| Formula | Symmetry | Case | Method | Result |
|---|---|---|---|---|
| Sc5Ru3 | P63/mcm | - | r²SCAN | ΔHf -0.45 eV per atom |
| Sc4C3 | I-43d | temperature: 1600 | PET-MAD, by classical dynamics | mean linear thermal expansion coefficient from 300 to 1600 K by molecular dynamics with a universal interatomic potential 11.5 10⁻⁶/K |